Calculated properties

triclinic C30H28N2NiS4 (#2) was studied in r2SCAN+rVV10, where its nearest neighbours (H–C) equals 1.08 Å, its nearest neighbours (N–C) equals 1.32 Å, its nearest neighbours (C–C) equals 1.39 Å, its nearest neighbours (C–S) equals 1.72 Å and its nearest neighbours (Ni–S) equals 2.19 Å.
Within r2SCAN meta-GGA, Mg17Al11Sn (Cm) is found to have a nearest neighbours (Al–Al) of 2.67 Å, a nearest neighbours (Al–Sn) of 2.80 Å, a nearest neighbours (Mg–Al) of 2.85 Å and a nearest neighbours (Mg–Mg) of 3.00 Å.